According to r²SCAN, B2 CoTi [No. 221] (+3% biaxial strain in the (110) plane) (remark: without LO-TO splitting) has a highest zone-center phonon frequency of 243 cm⁻¹.
According to r²SCAN+rVV10, CaAuAgGe2 [I-4m2] has a calculated band gap of 0.00 eV.